Computed values

[OFR2] Hf7ZrC2N2 (C2) (remark: doubtful: it includes the strain energy of another functional's geometry): energy of mixing from Zr4CN and Hf4CN in the I-4m2 structure = -2.825 meV/atom